Computed values

Boltzmann equation in r2SCAN, with Mg's mass set to 209 gives Bi2MgO6 (P42/mnm) (temperature: 300, grain: 50, mass of: Mg, mass: 209.0) a directionally averaged κ_L at 300 K from the r2SCAN phonon BTE with one element's mass altered of 12.45 W m-1 K-1, a phonon thermal conductivity κ_ph in the highest-κ direction at 300 K, from the Boltzmann equation with r2SCAN and a modified mass for one element of 12.60 W m-1 K-1, a lowest directional κ_L at 300 K (r2SCAN, phonon BTE, mass of one element altered) of 12.14 W m-1 K-1, a ratio of κ_ph along the most conductive direction to that along the least conductive at 300 K with one element assigned a different mass (Boltzmann transport, r²SCAN meta-GGA) of 1.04, an isotopically pure average lattice thermal conductivity at 300 K (r2SCAN, BTE, one element's mass changed) of 13.01 W m-1 K-1 and a mean relative phonon linewidth at 300 K (BTE, r2SCAN, one element's mass changed) of 1.12 %.
r2SCAN predicts that Cs4MgBi2 intermetallic (I4/mcm, tetragonal) has a modulus of elasticity in shear of 5 GPa and an elastic modulus (E) of 13 GPa.